crystal  symmetry  case  functional  remark  result  observed
BaNi₄Ga₆  No. 187  V_{Ni} (q = 0) (8-fold site), cell size N_atoms = 33  HISS  -  DOS within ~0.4 eV of E_F 0.315 states/eV per atom  -
La₃Pd  No. 62  (100) slab, 10.8 Å slab  DFT-PBEsol  -  work function φ 3.04 eV  -
PdAgO₂  No. 12  Ag_{Pd} (q = 0) (6-fold site), cell size N_atoms = 24  DFT-r2SCAN  -  average outward breathing displacement of the defect's nearest neighbours 0.082 angstrom; maximum host-atom displacement Δr_max 0.152 angstrom  -
LiTaO3  Cmcm  Br substituting for O (next to 2 Li and 1 Ta), 1 in 18  DFT-PBEsol  -  a-axis lattice constant 6.460 angstrom; cell parameter along the b axis 8.010 angstrom; c 5.637 angstrom; ⟨d_NN⟩ (dopant site, 3-fold coordination) 2.714 angstrom; atomic volume change ΔΩ/Ω_0 4.333 %  -
ThHg₃  No. 194  Au_{Hg}, substituted fraction x = 1/18  DFT-r2SCAN  -  a-axis lattice constant 6.783 angstrom; c 4.947 angstrom; ⟨d_NN⟩ (dopant site, 12-fold coordination) 3.250 angstrom; atomic volume change ΔΩ/Ω_0 -0.623 %  -
Ti₂Ru₃BiSb  No. 8  -  DFT-r2SCAN  -  m_h* (harmonic average over directions) 0.591 m_0  -
Ni2InBi  P-6m2  -  DFT-PBEsol  -  DOS within ~0.4 eV of E_F 0.633 states/eV per atom  -
AgZn₂InTe₄  No. 121  Cd_{In}, substituted fraction x = 1/4  DFT-PBEsol  -  substitution energy 0.36 eV  -
Mg₃Ga₂GeO₈  No. 8  V_{Ga} (q = 0) (site 1 of 2), 28 atoms per supercell, pure elements as reference  DFT-HSE06  doubtful: it includes the strain energy of another functional's geometry  defect formation energy 9.80 eV  -
Cd2SnGeAs4  I-4  (100) surface, 15.1 Å film  DFT-r2SCAN  -  VBM depth below vacuum 4.90 eV  -
PtCu  No. 141  -  DFT-r2SCAN  -  a-axis lattice constant 3.771 angstrom; c 7.644 angstrom  -
SrGeN2  I-42d  (110) surface, 8.0 Å film  DFT (LDA)  -  VBM depth below vacuum 4.33 eV  -
Sc4Ru3Co  I4/mmm  (100) surface, 6.7 Å film  DFT-PBEsol  -  surface energy 2.14 J m⁻²  -
La₄RuAu  No. 15  -  DFT-r2SCAN  -  cell volume per atom 29.9 Å³/atom  -
Ga₁₃C₂  No. 166  -  DFT-PBEsol  -  DOS within ~0.4 eV of E_F 0.289 states/eV per atom; Voigt–Reuss–Hill shear modulus 31.39 GPa; isotropic Young's modulus in the Voigt–Reuss–Hill (VRH) scheme 82.35 GPa; C11 112.4 GPa; C12 51.47 GPa; C13 48.86 GPa  -
RhSbS  P213  (001) surface, 12.0 Å film  sX-LDA  -  theoretical lowest direct band-gap energy E_dir 0.669 eV  -
ordered Hf₀.₈Ti₀.₂S₂  No. 164  Sb_{Ti}, substituted fraction x = 1/4  rVV10  doubtful: the moment doesn't fit the electron count, so bands are partly filled on this k-mesh  total spin moment per cell 0.536 Bohr magnetons; maximum local spin moment 0.050 Bohr magnetons  -
Ga7PAs5Sb  P1  Pb substituting for Ga (site 3 of 7), 1 in 14  DFT-r2SCAN  -  a-axis lattice constant 4.089 angstrom; cell parameter along the b axis 7.062 angstrom; c 12.20 angstrom; ⟨d_NN⟩ (dopant site, 4-fold coordination) 2.730 angstrom; atomic volume change ΔΩ/Ω_0 3.515 %  -
ScRu₂P₂  No. 139  (100) slab, 7.9 Å slab  HISS  -  work function φ 4.58 eV  -
MgRhSb  F-43m  (110) surface, 10.9 Å film  DFT-r2SCAN  -  nearest-neighbor distance averaged over all atoms 2.622 angstrom; slab thickness between the outermost nuclei 8.728 angstrom; shortest interatomic contact 2.567 angstrom  -
Hf4C2SiGe  P-6m2  (11-20) surface, 6.5 Å film  DFT-r2SCAN  doubtful: the cell's symmetry or starting geometry may have kept it from a lower structure  surface energy 2.24 J m⁻²  -
ZrSSe  No. 10  two-dimensional (2D) nanosheet, 3 layers thick  HSE06+D3  -  electron affinity χ 5.23 eV  -
TiNbFe₄  No. 216  Nb_{Ti} (q = 0), cell size N_atoms = 24  DFT-PBEsol  -  DOS within ~0.4 eV of E_F 1.317 states/eV per atom; spin polarization near the Fermi level -7.83 %; total spin moment per cell 12.01 Bohr magnetons; maximum local spin moment 0.978 Bohr magnetons  -
MnCo₃  No. 187  -  PET-OMat-S (machine-learned potential)  -  Voigt–Reuss–Hill shear modulus 106.2 GPa; isotropic Young's modulus in the Voigt–Reuss–Hill (VRH) scheme 210.4 GPa; C11 235.7 GPa; C12 23.62 GPa; C13 -31.87 GPa; C33 232.1 GPa  -
FrAgF₅  No. 12  V_{F} (q = 0) (site 2 of 3), cell size N_atoms = 28  r2SCAN+SOC  doubtful  DOS within ~0.4 eV of E_F 0.193 states/eV per atom  -
SrBi2O6  P-31m  Co substituting for Bi, 1 in 6  GW (G₀W₀@r2SCAN)  -  theoretical maximum bandgap in the neighbourhood of the Fermi energy 1.578 eV; theoretical energy separation between the highest filled and lowest empty states 1.578 eV  undoped SrBi2O6 (PbSb2O6 type, P-31m): band gap 1.93 eV
SrAu₅Zn  -  (100) surface slab, roughly 11 angstroms thick  DFT-PBEsol  -  a-axis lattice constant 5.283 angstrom; cell parameter along the b axis 7.107 angstrom; nearest-neighbor distance averaged over all atoms 2.767 angstrom; z_max − z_min of the atomic positions 9.666 angstrom  -
ordered Mg₀.₃₇₅Cd₀.₃₇₅Zn₀.₂₅Se  No. 81  V_{Cd} (q = 0) (site 2 of 2), 32 atoms per supercell, pure elements as reference  DFT-HSE06  doubtful: it includes the strain energy of another functional's geometry  defect formation energy 4.23 eV  -
SrIr4In6  I-42m  (001) surface, 15.0 Å film  DFT-PBEsol  -  surface energy 1.41 J m⁻²  -
Ba2LiAgHfS5  P-1  -  DFT-r2SCAN  doubtful: it includes the strain energy of another functional's geometry  mixing energy relative to Ba₂Li₂HfS₅ and Ba₂Ag₂HfS₅ in the C2/m structure 2.641 meV/atom  -
YSc₂AlC  No. 123  Y_{Al} (q = 0), 30 atoms per supercell, pure elements as reference  DFT-r2SCAN  -  defect formation energy 3.73 eV  -
ordered Hf₀.₅Zr₀.₅As₀.₅P₀.₅  No. 186  Nb_{Zr}, substituted fraction x = 1/8  DFT-r2SCAN  -  a-axis lattice constant 3.731 angstrom; c 12.57 angstrom; ⟨d_NN⟩ (dopant site, 6-fold coordination) 2.652 angstrom; atomic volume change ΔΩ/Ω_0 -0.809 %  -